DFT results

| Compound | Symmetry | Theory | Result |
|---|---|---|---|
| Ta3Nb2Ir | Cmmm | DFT-r2SCAN | mean Bader charge (Ta) 0.48 e; mean Bader charge (Nb) 0.19 e; mean Bader charge (Ir) -1.82 e |
| Ag3AsSe4 | Pmn21 | r2SCAN+rVV10 | electrons per atom (filled shells, Ag 4d) 9.8; band centre from the valence band top (filled shells, Ag 4d) -3.74 eV; electrons per atom (filled shells, As 4s) 1.5; band centre from the valence band top (filled shells, As 4s) -12.76 eV; electrons per atom (filled shells, As 4p) 2.9; electrons per atom (filled shells, Se 4p) 4.6 |
| RbK5Bi2 | P3m1 | r2SCAN+rVV10 | hole mass (in the ab plane) 6.6 m_e; hole mass (along c) 3.4 m_e |
| CsAgNpCl6 | Imma | r2SCAN+U | mean Bader charge (Cs) 0.91 e; mean Bader charge (Ag) 0.60 e; mean Bader charge (Np) 2.35 e; mean Bader charge (Cl) -0.64 e |